Simulation summary

[HSE06] AgIn3As2Te2 (P-4m2): complexity factor of the holes in HSE06 = 0.6, hole mass in HSE06, in the lightest direction = 0.32 mₑ, hole mass in HSE06, in the heaviest direction = 0.62 mₑ, least vertical distance from the holes' band to the next, near its edge, in HSE06 = 0.11 eV, assured complexity factor of the holes in HSE06 = 0.6, assured density-of-states mass of the holes in HSE06 = 0.28 mₑ